Simulation summary

Calculations on interstitial H in amorphous Ga-Zn oxide (Ga:Zn = 1:1) (162-atom sample no. 3) with HISS + transition-state theory with r2SCAN prefactors (remark: a learned potential made the glass; the activation energy is too high, to judge by measurements) yield an activation energy of the defect's diffusivity at charge +1, 100 to 400 °C of 1.43 eV and a log10 of the diffusion pre-exponential factor D<sub>0</sub> in cm²/s, charge state +1, 100 to 400 °C of -0.2. Calculations on oxygen vacancy in 4:1:1 amorphous In-Ga-Zn oxide (In:Ga:Zn cation ratio) (sample #1, 174 atoms) with DD-PBE0 + transition-state theory with r2SCAN prefactors (remark: a learned potential made the glass; not checked against measurements; the highest saddle's energy is only estimated) yield an activation energy of the defect's diffusivity at charge +2, 100 to 400 °C of 1.44 eV and a log10 of the diffusion pre-exponential factor D<sub>0</sub> in cm²/s, charge state +2, 100 to 400 °C of -1.1. With HISS + transition-state theory with r2SCAN prefactors, we obtain for a-In-Ga-O (In:Ga = 3:1) containing an H_i defect (sample #3, 180 atoms) (remark: a learned potential made the glass; the activation energy is too high, to judge by measurements) an activation energy of the defect's diffusivity at charge +1, 100 to 400 °C of 1.35 eV and a log10 of the diffusion pre-exponential factor D<sub>0</sub> in cm²/s, charge state +1, 100 to 400 °C of -0.9. With HSE06 + transition-state theory with r2SCAN prefactors, we obtain for oxygen vacancy in 3:1:2 amorphous In-Ga-Zn oxide (In:Ga:Zn cation ratio) (sample #2, 168 atoms) (remark: a learned potential made the glass; not checked against measurements) an activation energy of the defect's diffusivity at charge +2, 100 to 400 °C of 1.44 eV and a log10 of the diffusion pre-exponential factor D<sub>0</sub> in cm²/s, charge state +2, 100 to 400 °C of -2.1. Calculations on O-vacancy defect in an a-Ga-Zn-O film composition of Ga:Zn = 2:1 (atomic) (sample #2, 168 atoms) with r2SCAN + transition-state theory (remark: a learned potential made the glass; not checked against measurements) yield an activation energy of the defect's diffusivity at charge +2, 100 to 400 °C of 1.63 eV and a log10 of the diffusion pre-exponential factor D<sub>0</sub> in cm²/s, charge state +2, 100 to 400 °C of 0.7. With HSE06 (relaxed in HSE06) + transition-state theory with r2SCAN prefactors, we obtain for a-In-Zn-O (In:Zn = 1:1) containing an H_i defect (sample #2, 162 atoms) (remark: a learned potential made the glass; the activation energy is too high, to judge by measurements) an activation energy of the defect's diffusivity at charge +1, 100 to 400 °C of 1.07 eV and a log10 of the diffusion pre-exponential factor D<sub>0</sub> in cm²/s, charge state +1, 100 to 400 °C of -2.5. Calculations on a-In-Ga-O (In:Ga = 1:2) containing an H_i defect (sample #2, 180 atoms) with HISS + transition-state theory with r2SCAN prefactors (remark: a learned potential made the glass; the activation energy is too high, to judge by measurements) yield an activation energy of the defect's diffusivity at charge +1, 100 to 400 °C of 1.45 eV and a log10 of the diffusion pre-exponential factor D<sub>0</sub> in cm²/s, charge state +1, 100 to 400 °C of -0.6. With r2SCAN + transition-state theory, we obtain for an O vacancy in amorphous Ga-Zn oxide (Ga:Zn = 1:5) (150-atom sample no. 3) (remark: a learned potential made the glass; not checked against measurements) an activation energy of the defect's diffusivity at charge +2, 100 to 400 °C of 1.67 eV and a log10 of the diffusion pre-exponential factor D<sub>0</sub> in cm²/s, charge state +2, 100 to 400 °C of -2.0. Calculations on an O vacancy in amorphous Ga2O3 (180-atom sample no. 2) with HISS + transition-state theory with r2SCAN prefactors (remark: a learned potential made the glass; not checked against measurements) yield an activation energy of the defect's diffusivity at charge +2, 100 to 400 °C of 1.81 eV and a log10 of the diffusion pre-exponential factor D<sub>0</sub> in cm²/s, charge state +2, 100 to 400 °C of -2.1. With HSE06 + transition-state theory with r2SCAN prefactors, we obtain for H_i in a-InGaZnO<sub>4</sub> (quench rate 270 K/ps) (sample #7, 168 atoms) (remark: a learned potential made the glass; the activation energy is too high, to judge by measurements) an activation energy of the defect's diffusivity at charge +1, 100 to 400 °C of 1.28 eV and a log10 of the diffusion pre-exponential factor D<sub>0</sub> in cm²/s, charge state +1, 100 to 400 °C of -0.8. Calculations on H interstitial in amorphous In-Ga-Zn-O (In:Ga:Zn = 3:1:1) (sample #1, 168 atoms) with HSE06 + transition-state theory with r2SCAN prefactors (remark: a learned potential made the glass; the activation energy is too high, to judge by measurements) yield an activation energy of the defect's diffusivity at charge +1, 100 to 400 °C of 1.24 eV and a log10 of the diffusion pre-exponential factor D<sub>0</sub> in cm²/s, charge state +1, 100 to 400 °C of -1.4. With HSE06 (relaxed in HSE06) + transition-state theory with r2SCAN prefactors, we obtain for H interstitial in amorphous In-Ga-Zn-O (In:Ga:Zn = 2:3:1) (sample #5, 174 atoms) (remark: a learned potential made the glass; the activation energy is too high, to judge by measurements) an activation energy of the defect's diffusivity at charge +1, 100 to 400 °C of 1.58 eV and a log10 of the diffusion pre-exponential factor D<sub>0</sub> in cm²/s, charge state +1, 100 to 400 °C of -1.1.